compound; space group; case; functional; remark; result
HfZrSn; P-62m, no. 189; (10-10) surface, 6.7 Å thick film; r2SCAN; -; surface energy 1.94 J/m²
Hg2SiS4; I-42m, no. 121; (100) surface, 8.7 Å thick film; HSE06; -; theoretical smallest direct gap 3.144 eV
Ta11NbSe48I4; P2, no. 3; -; PBEsol; -; "mean distance from Nb to its 8 nearest neighbours 2.653 Å; mean distance from Ta to its 8 nearest neighbours 2.647 Å"
MgZn5S5Se; Pm, no. 6; gold on the zinc site (AuZn) (site 3 of 5), substitution level 1/20; PBEsol; doubtful: the moment doesn't fit the electron count, so bands are partly filled on this k-mesh; "net spin moment of the cell 0.749 μB; largest spin moment on one atom 0.154 μB"